tetragonal Ba2 Cu1 O6 Te1 (I4/mmm) / r²SCAN / ρ_calc: 6.85 g/cm³ / ΔE vs. competing phases: 7 meV atom⁻¹ / E_coh: 4.73 eV atom⁻¹
rhombohedral NiMnF₆ (nickel manganese fluoride) (R-3) / r2SCAN+U / ρ_calc: 4.12 g/cm³ / ΔE vs. competing phases: -75 meV atom⁻¹
tetragonal AgHgPb₄ intermetallic (I422) / r²SCAN / ρ_calc: 11.41 g/cm³ / E_coh: 2.40 eV atom⁻¹ / total density of states (TDOS) at EF: 0.443 per eV per atom
cubic Pt1 Sb1 Se1 (P2₁3) / r²SCAN / ρ_calc: 10.08 g/cm³ / ΔE vs. competing phases: 22 meV atom⁻¹ / E_coh: 4.06 eV atom⁻¹ / total density of states (TDOS) at EF: 0.44 per eV per atom